When Cd4Sn3GeAs8 [I-4m2] is calculated with WC (remark: doubtful: it includes the strain energy of another functional's geometry), the energy of mixing from CdGeAs2 and CdSnAs2 in the P-4m2 structure is 4.238 meV/atom.